Simulation summary

the reaction SiH2I2* → SiHI2* + H* on Si-terminated CoSi2(111) precovered with 2.7 Me-amd per nm², 1.49 nm² cell, Me-amd: N,N'-dimethylacetamidinate by rev-vdW-DF2 (remark: the layer has a lower arrangement that the search missed; the barrier may be too low, as DFT didn't follow the whole path) → silicon-hydrogen distance in the activated complex (bond being broken) 1.68 Å, modulus of the imaginary harmonic frequency of the transition structure on a rigid slab 204 cm-1, Bader charge on the adsorbate in the transition state (net) -0.52 e, zero-point energy contribution to the forward activation barrier -0.08 eV